Calculated properties

| Compound | Space group | Case | Method | Onset of strong absorption (10 per μm) [eV] | Reflectance at 589 nm [%] | Refractive index at 589 nm | Extinction coefficient at 589 nm | Refractive index at 193 nm | Extinction coefficient at 193 nm |
|---|---|---|---|---|---|---|---|---|---|
| Lu2ScAuO6 | P-1 | - | HSE | 4.090 | 14.07 | 2.200 | 0.000 | 2.493 | 0.356 |
| SrPbGeSe4 | Ama2 | +1.2% shear strain between [100] and [010] | r²SCAN | 2.410 | 29.83 | 3.404 | 0.102 | 1.800 | 2.001 |